First-principles data

La2Sc3Ge4 (P21/c); r2SCAN; Drude plasma energy ħΩ_p 1.80 eV; r.m.s. Fermi speed 2.16 ×10⁵ m/s; ρλ 35.0 ×10⁻¹⁶ Ω m²; ωp,min 1.44 eV; maximum plasma frequency 1.96 eV; product of resistivity and electron mean free path along the most favourable axis 30.1 ×10⁻¹⁶ Ω m²
CePu2Rb3Te6 (C2/m); r2SCAN+rVV10; maximum integrated spin magnetization within an atomic sphere 4.98 μ_B
AgMnS2 (P63/mmc); r2SCAN; enthalpy of formation -0.59 eV per atom
Na2Se4TiU (P2/m); r2SCAN; μ_U 2.29 μ_B; μ_Ti 1.26 μ_B
(NH4)2Zn5(HPO3)6·4H2O (P-1); r2SCAN+rVV10; computed smallest direct gap 5.86 eV
NbSn2TaTe4 (P-6m2); r2SCAN+rVV10; small-sphere absorption in water over the 400–700 nm range 14 μm²/μm³; small-sphere absorption in water over the 700–1350 nm range 6.7 μm²/μm³
Mn6P4Zn (P-6m2); r2SCAN; g(EF) 0.49 per eV per atom
CaLa4N4 (I4/m); r2SCAN; n(La 5d) per atom summed over filled states 1.6; occupied La 5d band center relative to the Fermi level -2.59 eV; n(La 4f) per atom summed over filled states 0.2; occupied La 4f band center relative to the Fermi level -2.43 eV; n(N 2p) per atom summed over filled states 4.1; occupied N 2p band center relative to the Fermi level -2.68 eV
Ag2Br6TlY (R3); r2SCAN+rVV10; average electron effective mass 0.60 mₑ
Hf3RuAl3Ge2 (P-62m); r2SCAN; small-sphere absorption in water over the 400–700 nm range 9.9 μm²/μm³; small-sphere absorption in water over the 700–1350 nm range 4.6 μm²/μm³
V16SiC4 (C2/m); r2SCAN; small-sphere absorption in water over the 400–700 nm range 11 μm²/μm³; small-sphere absorption in water over the 700–1350 nm range 3.7 μm²/μm³
Ba2P4Rb4Sn (Cc); r2SCAN+rVV10; energy above the ground-state hull 0.0 meV per atom; cohesive energy 3.08 eV per atom; D_calc 3.78 g/cm3; formation energy per atom including spin-orbit coupling -0.765 eV per atom
C10H10S8 (P-1); r2SCAN+rVV10; energy above the ground-state hull 207 meV per atom; cohesive energy 4.37 eV per atom; D_calc 1.73 g/cm3
HfMnZn4 (F-43m); r2SCAN; mean net atomic charge of Hf from Bader analysis 1.32 e; mean net atomic charge of Mn from Bader analysis 0.23 e; mean net atomic charge of Zn from Bader analysis -0.39 e
Sc2Cu6Zn (P-3m1); r2SCAN; Im ε_inter at ħω = 0.5 eV 98; Im ε_inter at ħω = 0.75 eV 63; Im ε_inter at ħω = 1 eV 50; Im ε_inter at ħω = 1.25 eV 28; Im ε_inter at ħω = 1.5 eV 19; Im ε_inter at ħω = 2 eV 11
CoNaO6SmW (P21); HSE06 (remark: 4f moments left out); maximum absolute local magnetic moment on Co (atomic-sphere integration) 2.62 μ_B
CaSe3Si (P21/c); r2SCAN+rVV10 shifted to the HSE06 gap; RI (long-wavelength limit) 2.31; optical permittivity ε_opt 5.34; RI at 589 nm 2.45; long-wavelength refractive-index anisotropy 0.062; optical birefringence at 589 nm 0.095; Abbe number 12
Cl6CrCuTl (C2); r2SCAN+U+rVV10; first-neighbor distance r(Cu–Cl) 2.30 angstrom; first-neighbor distance r(Cr–Cl) 2.32 angstrom; first-neighbor distance r(Tl–Cl) 3.09 angstrom
PdSe5V (Cmcm); r2SCAN+rVV10; computed Eg 0.00 eV
BGaIr2Y (Cmcm); r2SCAN; enthalpy of formation -0.78 eV per atom
IrSi2Y2 (C2/m); r2SCAN; first-neighbor distance r(Ir–Si) 2.41 angstrom; first-neighbor distance r(Y–Si) 2.88 angstrom
Ba4Lu6O13 (Iba2); r2SCAN; stiffness coefficient c11 195 GPa; stiffness coefficient c12 71.3 GPa; stiffness coefficient c13 59.0 GPa; stiffness coefficient c22 180 GPa; stiffness coefficient c23 69.1 GPa; stiffness coefficient c33 190 GPa
CuPdPtS4 (Imma); r2SCAN; enthalpy of formation -0.38 eV per atom
InLaSe2 (Amm2); r2SCAN+rVV10; average electron effective mass 0.64 mₑ
C44H30N4 (P-1); r2SCAN+rVV10; electron DOS mass mde 4.7 mₑ; effective density of states in the conduction band at room temperature 2.6e+20 cm⁻³; spacing of the two lowest CBs 0.00 eV; effective hole mass 7.4 mₑ; hole DOS effective mass 6.9 mₑ; effective valence band density of states (300 K) 4.5e+20 cm⁻³
AlSc2Y (P4/mmm); r2SCAN; magnetic moment 0.37 μ_B/atom
CuMnScSi2 (I-4m2); r2SCAN; magnon band width 157 meV
AgCdCuSiTe4 (I-4); r2SCAN+rVV10; rate of change of the band gap with pressure 60.0 meV/GPa; computed volume deformation potential of the band gap aV -3.13 eV; computed slope of the minimum direct gap vs. ln(V/V0) -3.13 eV; incompressibility K 52.2 GPa
Cs2K3O6Os (C2/m); r2SCAN; enthalpy of formation -1.49 eV per atom
Mo2CrFe3 (R-3m); r2SCAN; enthalpy of formation 0.20 eV per atom
BeO2Rb2 (C2/m); r2SCAN shifted to the HSE06 gap; lowest photon energy with direct absorption coefficient α_dir ≥ 1 μm⁻¹ 4.04 eV; computed absorption onset relative to the band gap 0.41 eV; lowest photon energy with direct absorption coefficient α_dir ≥ 10 μm⁻¹ 5.48 eV; 589 nm absorption coefficient due to k-conserving transitions 0.00 per μm; ideal solar cell efficiency for a 0.5 μm thick absorber with direct absorption only 0.0 %
CaCuLaSi3 (Fmmm); r2SCAN; unscreened Drude plasma energy 2.79 eV; smallest eigenvalue of the unscreened plasma frequency tensor 2.12 eV; lowest plasmon energy 14.01 eV; solar absorptivity of the opaque material 55 %; luminous transmittance T_lum for a 10 nm thin film 28 %; width of the hyperbolic region 0.00 eV